First-principles data

We ran HSE06 on a HfZrO₄(111) slab (space group P4/nbm) (O termination above 2 O, from the bulk band edges) and found that its electron affinity is 2.75 eV.
When a HgCdTe₂(101̄0) slab (space group P3m1) (half a layer of HgTe termination above CdTe, from the bulk band edges) is calculated with r2SCAN+rVV10, the electron affinity is 4.97 eV.
When a BaZn₂V₂O₈(101̄0) slab (space group P3̄) (half a layer of Ba termination above O, from the bulk band edges) is calculated with r²SCAN, the electron affinity is 2.70 eV.
When the (111) surface of DyNiBi (space group F-43m) (ending in Dy over Ni, from the bulk band edges) is calculated with r²SCAN (remark: 4f levels left out), the electron affinity is 2.73 eV.
When a Fe₂TiO₅(112̄) slab (space group C2/c) (O termination above O, from the bulk band edges) is calculated with r2SCAN+U, the electron affinity is 4.89 eV.
We ran r2SCAN+rVV10 on a LaSe₂(001) slab (space group P2₁/c) (LaSe₂ termination above LaSe₂, LaSe₂, LaSe₂ and LaSe, from the bulk band edges) and found that its electron affinity is 3.92 eV.
We ran HSE06 on a CuAlTeSe(111̄) slab (space group Cc) (Cu termination above Se and Cu, from the bulk band edges) and found that its electron affinity is 3.38 eV.
When a yavapaiite-type BaGe(PO₄)₂(112̄) slab (O termination above O and 2 O, from the bulk band edges) is calculated with HSE06, the electron affinity is 2.39 eV.
When a PdP₂(110) slab (space group C2/c) (P termination above P and Pd, from the bulk band edges) is calculated with r²SCAN, the electron affinity is 4.78 eV.
We ran r2SCAN+rVV10 on a cinnabar-type HgSe(112̄0) slab (space group P3₂21) (Se termination above 2 Hg, from the bulk band edges) and found that its electron affinity is 4.82 eV.
When the (100) surface of LaNiBi (space group F-43m) (ending in half a plane of Ni over LaBi, from the bulk band edges) is calculated with r²SCAN, the electron affinity is 3.13 eV.
We ran HSE06 on a La₂Mo₃O₁₂(110) slab (space group C2/c) (O termination above half a layer of O, MoO, half a layer of O and O, from the bulk band edges) and found that its electron affinity is 4.12 eV.
When a 4H-BaSrMn₂O₆(101̄2) slab (half a layer of O termination above Mn, from the bulk band edges) is calculated with HSE06, the electron affinity is 3.50 eV.
When the (001) surface of La3NbO7 (space group C2221) (ending in O over O and LaNb, from the bulk band edges) is calculated with r²SCAN, the electron affinity is 2.47 eV.
When a Mg₄TiN₄(2̄21) slab (space group P1̄) (MgN (out of Mg₄TiN₄) termination above Mg₃TiN₃ (out of Mg₄TiN₄) and Mg₄TiN₄, from the bulk band edges) is calculated with r²SCAN, the electron affinity is 2.44 eV.
We ran HSE06 on the (010) surface of Ga3AlN4 (space group Pm) (ending in Ga2N2 over GaAlN2, from the bulk band edges) and found that its electron affinity is 2.84 eV.
When a Gd₅Y₁₁O₂₄(011̄) slab (space group P1) (Y₃O₃ termination above GdO₃, from the bulk band edges) is calculated with HSE06, the electron affinity is 0.23 eV.
When a GeSiO₄(112) slab (space group I4̄) (O termination above 2 O, from the bulk band edges) is calculated with r²SCAN, the electron affinity is 4.37 eV.
When a Nd₃CuSnS₇(0001) slab (space group P6₃) (half a layer of S termination above Cu, from the bulk band edges) is calculated with r²SCAN (remark: 4f levels left out), the electron affinity is 3.23 eV.
When a Cs₂Al₂O(PO₄)₂(11̄0) slab (space group P1̄) (O termination above Cs and P, from the bulk band edges) is calculated with HSE06, the electron affinity is 1.20 eV.
When a Ca₂BiVO₆(010) slab (space group Cmc2₁) (half a layer of O termination above VO, from the bulk band edges) is calculated with r²SCAN, the electron affinity is 3.67 eV.
We ran r²SCAN on a HgCd₂O₃(101̄1) slab (space group R3̄m) (half a layer of O termination above Cd, from the bulk band edges) and found that its electron affinity is 5.23 eV.
We ran r²SCAN on a Sr₇CaPt₂O₁₂(101̄1) slab (space group R32) (O termination above 2 Sr, from the bulk band edges) and found that its electron affinity is 0.23 eV.
When a double perovskite Sr₂CdWO₆(001) slab (space group P2₁/c) (O termination above 2 Sr, from the bulk band edges) is calculated with r²SCAN, the electron affinity is 0.95 eV.
We ran HSE06 on the (100) facet of SrCuO₂(O₂) (space group P1̄) (O termination above O, O and Sr, from the bulk band edges) and found that its electron affinity is 3.88 eV.
We ran r²SCAN on a GaP₃O₉(011) slab (space group P2₁/c) (half a layer of Ga₂O₆ termination above P, from the bulk band edges) and found that its electron affinity is 2.51 eV.
When a ScTiSbO₆(101̄2) slab (space group P3̄1c) (2 O termination above 2 O and TiSb, from the bulk band edges) is calculated with HSE06, the electron affinity is 4.08 eV.
When a Zn₅SeS₄(100) slab (space group I4̄m2) (Zn₅SeS₄ termination above Zn₅SeS₄, from the bulk band edges) is calculated with r²SCAN, the electron affinity is 3.75 eV.
When the (11-20) surface of Ba4Cr2US9 (space group P321) (ending in 2 Ba over 2 Ba and 2 S, from the bulk band edges) is calculated with r2SCAN+rVV10, the electron affinity is 2.49 eV.
We ran r2SCAN+rVV10 on a β-K2SO4-type Cs₂ZnCl₄(010) slab (half a layer of Cl termination above Cs₂ZnCl₂ and 2 Cl, from the bulk band edges) and found that its electron affinity is 1.92 eV.
When a SnGeTe₂(0001) slab (space group R3̄m) (half a layer of Ge termination above Te, from the bulk band edges) is calculated with r2SCAN+rVV10, the electron affinity is 4.03 eV.
When a double perovskite Sr₂InTaO₆(001) slab (O termination above 2 Sr, from the bulk band edges) is calculated with HSE06, the electron affinity is -0.63 eV.